Simulation summary

Hf2MnRu in P4/mmm / r²SCAN / lightness (L*) 74 / a* coordinate in CIELAB color space 1 / b* 0.00 / CIE 1976 a,b chroma 1